According to r2SCAN+rVV10, polar o-Hf₀.₅Zr₀.₅O₂ with 3.12% of the cations replaced by Ba and 1.56% of the O sites left vacant as compensation ((001)-oriented film at -3% biaxial strain, single Zr₁₆Hf₁₅BaO₆₃ special quasirandom structure) has a Ba effective coordination number of 6.9, a mean bond length around Ba of 2.575 Å, a Hf effective coordination number of 6.7, a mean bond length around Hf of 2.106 Å, a Zr effective coordination number of 6.6 and a mean bond length around Zr of 2.121 Å.

According to DFT (r2SCAN), an O atom (bonded to 2 In and 1 Ga; 3.37 Å from the defect) at interstitial H (charge +1; as a hydroxyl; nearest metals Zn at 2.4 Å, Ga at 2.6 Å, Ga at 2.6 Å, In at 3.1 Å and Zn at 3.2 Å) in low-density amorphous structure of InGaZnO₄ at 5.53 grams per cubic centimetre (remark: such values missed their lab check; a learned potential made the glass) has a ¹⁷O QCC (C_Q) of 5.34 MHz and an asymmetry parameter of the nuclear quadrupole interaction of 0.44.

At the DFT-PBEsol level, interstitial N at the (211) twin boundary in C11b MoSi₂ (one impurity atom per 0.85 nm²) (remark: not checked against measurements) shows a solute-induced change in the work of separation per solute atom in the Rice-Wang model, solute staying where cleavage leaves it (negative = embrittling) of -1.12 eV.

At the PBEsol at r2SCAN's lattice level, the V_{O}–N_{O} complex in sinoite (disilicon dinitride oxide) (charge +1, Cs symmetry, local vibrational mode: the 2nd highest of 2, in a phonon gap) (remark: its lab check passed, but had no case like this; the structure may be metastable in r2SCAN; may lie within the host's longitudinal optical band) shows a mode frequency (harmonic) of 789 cm^-1.